DFT results

| Compound | Symmetry | Case | Functional | Remark | Result |
|---|---|---|---|---|---|
| Sn₂TaS₃Te₂Se | Cm | - | DFT-LDA | - | density of states within about 0.4 eV of the Fermi level 0.380 states/eV per atom |
| TaTiCrC₃ | Cm | neutral tantalum vacancy (V_Ta) (site 2 of 2), calculated in a cell of 24 atoms | DFT-LDA | - | density of states within about 0.4 eV of the Fermi level 0.430 states/eV per atom; net spin moment of the cell 0.001 μB; largest spin moment on one atom 0.002 μB |
| Mo₂WTiSi₈ | P4/mmm | iron on the molybdenum site (Fe_Mo), 1 out of 8 | DFT (PBEsol) | - | density of states within about 0.4 eV of the Fermi level 0.254 states/eV per atom |
| hP12-WB₂ | P6₃/mmc | gold on the tungsten site (Au_W), dopant: Au, 6.25% | HSE06 hybrid DFT | - | density of states within about 0.4 eV of the Fermi level 0.208 states/eV per atom |
| FeTaAs | P6̄2m | - | DFT (PBEsol) | - | density of states within about 0.4 eV of the Fermi level 0.827 states/eV per atom; spin polarisation near the Fermi level 2.51 %; largest spin moment on one atom 0.467 μB |
| NbTaTi₂C₂ | P3m1 | hafnium on the tantalum site (Hf_Ta) (site 1 of 2), dopant: Hf, 25% | MS-B86bl | - | density of states within about 0.4 eV of the Fermi level 0.732 states/eV per atom |
| Hf2TiTe6 | P-3m1 | neutral Te vacancy (site 2 of 3), 36-atom cell | rVV10 | - | density of states within about 0.4 eV of the Fermi level 0.484 states/eV per atom |
| Hf5NbB4 | P4/m | - | HISS | - | density of states within about 0.4 eV of the Fermi level 0.568 states/eV per atom; energy of mixing from Nb3B2 and Hf3B2 in the P4/mbm structure -2.572 meV/atom |
| ZrSc₂Ba₃O₉ | P3̄m1 | titanium on the scandium site (Ti_Sc), 1 out of 4 | HSE06 hybrid DFT | - | density of states within about 0.4 eV of the Fermi level 0.276 states/eV per atom; spin polarisation near the Fermi level -84.43 %; net spin moment of the cell 3 μB; largest spin moment on one atom 0.443 μB |
| W₂Mo₃Al₂ | R3̄m | - | rMS-RPBEl | - | density of states within about 0.4 eV of the Fermi level 0.787 states/eV per atom |
| LiNiH3 | Pm-3m | F substituting for H, 1 in 24 | HSE06 hybrid DFT | - | density of states within about 0.4 eV of the Fermi level 0.126 states/eV per atom |
| Zn₃Au₃Ca | P6₃/m | - | HSE12 | doubtful | density of states within about 0.4 eV of the Fermi level 0.193 states/eV per atom |
| Al₃IrY₂ | P6₃/mmc | scandium on the yttrium site (Sc_Y), 1 out of 12 | HSE06 hybrid DFT | - | density of states within about 0.4 eV of the Fermi level 0.291 states/eV per atom |
| W₅Ta₃ | Im3̄m | niobium on the tantalum site (Nb_Ta), 1 out of 12 | rMS-RPBEl | - | density of states within about 0.4 eV of the Fermi level 0.535 states/eV per atom |
| RhTiSi | Pnma | - | HSE06 hybrid DFT | - | density of states within about 0.4 eV of the Fermi level 0.557 states/eV per atom |
| BiNi₄Hf₄Sb₃ | Fmm2 | - | N12 | doubtful: the average over energy may be far from the value at the Fermi level itself, and can even change the other way | density of states within about 0.4 eV of the Fermi level 0.613 states/eV per atom |